HSE06 run on orthorhombic NaBaAlH6 (Pnma, No. 62) finished: calculated lowest direct bandgap = 3.64 eV
r2SCAN+U run on Ca3WO6 (P21/c) finished: calculated lowest direct bandgap = 3.98 eV
HSE06 run on tetragonal Cu2BeI4 (I-42m, No. 121) finished: calculated lowest direct bandgap = 3.78 eV, calculated band gap including spin-orbit coupling = 3.53 eV
HSE06 run on monoclinic LiPbF5 (C2/c, No. 15) finished: calculated lowest direct bandgap = 5.13 eV
HSE06 run on LiAg4F5 (I4) finished: calculated lowest direct bandgap = 1.77 eV
HSE06 run on cubic PbSn3Te4 (Pm-3m, No. 221) finished: calculated lowest direct bandgap = 0.21 eV
HSE06 run on half-Heusler TiRhSb finished: calculated lowest direct bandgap = 2.38 eV
r2SCANh run on K2Mg3H8 (Cmmm) finished: calculated lowest direct bandgap = 4.98 eV, density ρ = 1.66 g/cc, decomposition energy (negative if stable) = 25 meV atom⁻¹
HSE06 run on tetragonal NaLaNb2O7 (I-4m2, No. 119) finished: calculated lowest direct bandgap = 3.33 eV
HSE06 run on MgHgZn2Se4 (I-42m) finished: calculated lowest direct bandgap = 1.94 eV, calculated band gap including spin-orbit coupling = 1.81 eV
HSE06 run on cubic Sr6P3N (Ia-3, No. 206) finished: calculated lowest direct bandgap = 1.53 eV
HSE06 run on orthorhombic ordered Sr0.5Ca0.5F2 (Cmc21, No. 36) finished: calculated lowest direct bandgap = 8.12 eV, calculated band gap including spin-orbit coupling = 8.12 eV